Simulation summary

Q: What does PBEsol on HSE06 geometries give for Ge on C's site next to O on C's site in C [Fd-3m] (charge +1, spin 1/2, about Cs symmetry, nucleus: C with 4 C at 1.53 to 1.55 Å, 2.33 Å from the atom with the most spin)?
A: The isotropic ¹³C hyperfine coupling a is 25.4 MHz, the axial ¹³C hyperfine coupling b (A∥ = a + 2b) is 3.53 MHz and the net spin on the atom (in its Voronoi cell) is 0.029 electrons.

Task: estimate the DD-PBE0 on HSE06 geometries result for gold on the silicon site (Au(Si)) in 3C-carborundum [F-43m] (3C polytype, charge +1, spin 1, about C1 symmetry, nucleus: C with 3 Si at 1.86 to 1.87 Å and 1 Au at 2.12 Å, with the most spin) (remark: the ground state is unsure).
Answer: isotropic ¹³C hyperfine coupling a 16.3 MHz, axial ¹³C hyperfine coupling b (A∥ = a + 2b) 16.5 MHz and net spin on the atom (in its Voronoi cell) 0.372 electrons